First-principles data

Compound	Theory	Remark	E_segr vs the solute in its ground-state site in bulk Mo (<0 = bound) [eV]
Ag diffusion along the Σ5 (310)[001] symmetric tilt grain boundary in bcc Mo	PBEsol	the same calculation in r2SCAN missed its lab check	-0.67